PBE+D3(BJ) run on MgSn2O3 (space group P21/m), +2.4% uniaxial strain along [010] finished: maximum distance from Mg to its first-shell neighbors = 2.060 Å, average strain perpendicular to the loading direction = -1.071 %
GGA-PBEsol run on AgMgN (space group Pnma), uniaxially strained by -0.8% along [100] finished: maximum distance from Mg to its first-shell neighbors = 2.238 Å, average strain perpendicular to the loading direction = 0.330 %